Formula  System  Theory  Remark  Equilibrium charge state over the entire bandgap of amorphous InGaZn$_4$O$_7$ [e]
oxygen vacancy near the a-HfO$_2$/a-InGaZn$_4$O$_7$ interface  at a depth of 1.8 Å in amorphous HfO$_2$ from interface 1  HISS  one site in one model; shallow levels aren't counted; the defect moves or rebonds away from this site; a lower structure may be missing  2